DFT results

PBEsol run on ordered SrPt2Ga1.5Al0.5 (P-4m2) finished: DOS within ~0.2 eV of E_F = 0.491 states/eV per atom
MACE-MPA-0 (machine-learned potential) run on yttrium telluride Y5Te7 (C2/m) finished: volume = 33 Å3/atom
r2SCAN run on uranium tungsten boride UWB4 (Cmmm) (remark: doubtful) finished: volume = 11 Å3/atom
SCAN+rVV10 run on NaBaAgGeS4 (I-4) finished: hole effective mass m_h* harmonically averaged over directions = 1.164 m_e
PET-OMat-S (machine-learned potential) run on MnFe11Ag4Pd2Ni2 (I4mm) finished: Hill-averaged shear modulus G_H = 41.67 GPa, aggregate Young's modulus Y (VRH) = 109.9 GPa, c11 = 130.8 GPa, c12 = 76.44 GPa, c13 = 93.95 GPa, c33 = 123.8 GPa
PET-OMat-S (machine-learned potential) run on B7N2P5 (I-4m2) finished: volume = 10 Å3/atom
mBEEF run on MgBeSi2As4 (I-4), (001)-plane biaxial strain: -3%, cell clamped out of plane (remark: doubtful) finished: effective mass of electrons = 0.35 m_e
PBEsol run on Cd2ZnSSe2 (Cmc21), -2.4% uniaxial strain parallel to [100] finished: computed bandgap = 0.8 eV
r2SCAN run on NiAs-type AlP (P63/mmc) finished: volume = 16 Å3/atom
HSE06 run on LiSb3O4Br2 (Amm2), (100)-plane biaxial strain: +2%, cell clamped out of plane finished: effective mass of electrons = 0.50 m_e
PBEsol run on Co3PO7 (R3m) (remark: not the ground state) finished: net magnetization = 0.2 μB per atom
SevenNet-l3i5 (machine-learned potential) run on CuAlF4 (P-43m) finished: E_f = -2.6 eV per atom
optB88-vdW run on A15 Nb3Au finished: DOS within ~0.2 eV of E_F = 1.463 states/eV per atom
LDA run on Ba-Ca-Pt compound BaCaPt (P4/nmm) finished: volume = 29 Å3/atom
MEAM (force field) run on Cr-Co compound CrCo3 (Pm-3m) finished: volume = 11 Å3/atom
LDA run on AsS (Cmc21) finished: computed bandgap = 0.0 eV; vs experimental value: AsS (realgar, P21/c): optical gap = 2.4 eV (photoconductivity)